First-principles data

HSE06 run on Ba4Zr3TiO12 (I4mm) finished: magnetic moment per atom = 0.00 μ_B/atom